{"formula": "Nb(110) (Im-3m) on an Ag3PSe4(010) (Pmn2_1) substrate", "xc": "r2SCAN+rVV10", "remark": "this method failed a lab check: work of separation", "work of separation W_sep [J/m²]": 2.95}
{"formula": "junction between GaAs and AlAs grown on GaAs0.375P0.625(001)", "measured": "the interface of AlAs with GaAs: valence band offset = 0.53 eV (GaAs's edge is the higher, difference of averaged experimental offsets); the interface of GaAs with AlAs: conduction band offset = 0.29 eV (AlAs's edge is the higher, 300 K)", "xc": "HSE06 + SOC", "conduction band offset of the second layer with respect to the first layer [eV]": -0.289, "valence band offset of the first layer with respect to the second layer [eV]": 0.617, "computed Eg(first layer) [eV]": 1.43, "computed Eg(second layer) [eV]": 1.76}